Computed values

the lanthanum yttrium scandium oxide La2YScO6 (P-6m2, No. 187) was studied in hybrid DFT (HSE06), where its calculated min. direct gap equals 3.030 eV.

Within HSE06+D3(BJ), 1T-Sc2CCl2 (P-3m1, No. 164) is found to have a calculated min. direct gap of 1.993 eV.

Within hybrid DFT (HSE06), Mg2CdHgTe4 (I-4) (+3% biaxial strain in the (001) plane, other dimensions held) is found to have a calculated min. direct gap of 1.647 eV, a hole effective mass (harmonic mean over directions) of 0.329 mₑ, a ΔE vs. the undeformed cell of 14.58 meV/atom and a half-trace of the in-plane stress tensor (compression negative) of 2.175 GPa.

LaSc3O6 (Imm2) (-1% biaxial strain in the (010) plane) was studied in mBJ, where its calculated min. direct gap equals 4.491 eV.

Within PBEsol0, C3F3BrN2S3 (P21/m) is found to have a calculated min. direct gap of 3.170 eV.

RbAuF6 (R-3) (+1% biaxial strain in the (0001) plane, other dimensions held) was studied in hybrid DFT (HSE06), where its calculated min. direct gap equals 4.568 eV.

Within HISS+SOC, the rubidium titanium tungsten nitride Rb2TiWN4 (I-4, No. 82) (+2% biaxial strain in (001), no Poisson relaxation) is found to have a calculated min. direct gap of 3.214 eV, a hole effective mass (harmonic mean over directions) of 0.667 mₑ, a ΔE vs. the undeformed cell of 5.999 meV/atom and a half-trace of the in-plane stress tensor (compression negative) of 2.452 GPa.

In the lab, unstrained GeSe2 (P21/c) shows a band gap of 2.5 eV (crystalline). GeSe2 (I-42d, No. 122) ((001)-plane biaxial strain: +1.6%) was studied in TASK, where its calculated min. direct gap equals 2.883 eV.

the lutetium scandium tantalum oxide LuScTa2O8 (P2, No. 3) was studied in DFT (PBEsol), where its calculated min. direct gap equals 4.062 eV.

Pb2Sn2HgS5 (Cm) (+1.5% biaxial strain in the (001) plane, other dimensions held) was studied in DFT (PBEsol), where its calculated min. direct gap equals 0.461 eV.

Within DD-r2SCANH, alpha-CF4 (at p = 3 GPa) is found to have a calculated min. direct gap of 17.46 eV.

Within GW (G0W0 from HSE06), the potassium thallium oxide KTlO (C2/m, No. 12) is found to have a calculated min. direct gap of 2.978 eV.